Calculations on HgZnSeTe [P3m1, No. 156] (+3% biaxial strain in the (11-20) plane, other dimensions held) with DFT (PBEsol) yield a mean distance to the closest neighbouring atom of 2.594 Å, a shortest Zn–X distance (X in the first shell) of 2.492 Å and a distance from zinc to the furthest atom in its first coordination sphere of 2.700 Å.
Calculations on a 2D form of WS2 (on the lattice of WSe2) with DFT (PBE) yield a mean distance to the closest neighbouring atom of 2.451 Å, a height difference Δz between the highest and lowest atoms of 3.054 Å and a mean bond length between the S site and its 3 nearest neighbours of 2.451 Å.
With DFT (PBE), we obtain for Li2TaNbO6 [R3] (+1.5% uniaxial strain along [1-100]) an electron effective mass of 1.04 m0.
With PET-OMAD-S (machine-learned potential), we obtain for Hf6CoBi2 [P-62m] an average volume per atom of 20.8 Å³/atom.
With SevenNet-l3i5 (machine-learned potential), we obtain for TiMo6 [Fmmm] (-1.6% biaxial strain in the (010) plane) a total energy per atom referenced to zero strain of 5.687 meV per atom and an average in-plane stress (σ_xx + σ_yy)/2 (tensile > 0) of -3.715 GPa.
With DFT (PBEsol), we obtain for ordered Ta0.5Nb0.5O2 [Pmn2_1, No. 31] a DOS within ~0.4 eV of E_F of 0.412 states/eV per atom.
With DFT (PBEsol), we obtain for Na2ScBiSb [P4/nmm, No. 129] (at 1.5 GPa) a volume change of -5.691 %.
With SevenNet-0 (machine-learned potential), we obtain for ZrSi5C3Ge3 [P3m1, No. 156] a shear modulus (VRH average) of 26.44 GPa, an E_Hill of 73.69 GPa, a stiffness matrix element C11 of 140.6 GPa, a stiffness matrix element C12 of 77.85 GPa, a stiffness matrix element C13 of 108.7 GPa and a stiffness matrix element C33 of 220.5 GPa.
Calculations on KLaZr2O6 [I-42m] (+2.4% biaxial strain in the (001) plane, other dimensions held) with DFT (PBEsol) yield an electron effective mass of 1.42 m0.
Calculations on BaTi2HfO6 [R32] with DFT (PBEsol) yield a formation energy per atom of -3.00 eV/atom.
Calculations on L10 FePd [P4/mmm] (at 1.5 GPa) with CHGNet 0.3.0 (machine-learned potential) yield an average volume per atom of 13.7 Å³/atom.
Calculations on ordered Ga0.75Al0.25As [R3m, No. 160] (+4.5% uniaxial strain along [1-100], other dimensions held) with DFT (PBEsol) yield a mean distance to the closest neighbouring atom of 2.473 Å, a shortest As–X distance (X in the first shell) of 2.468 Å and a distance from arsenic to the furthest atom in its first coordination sphere of 2.527 Å.